MACE-MPA-0 (machine-learned potential) run on HfTiCrN3 (Imm2) finished: atomic volume = 10 Å³/atom
MACE-MPA-0 (machine-learned potential) run on SnGeN2 (Ima2) finished: atomic volume = 14 Å³/atom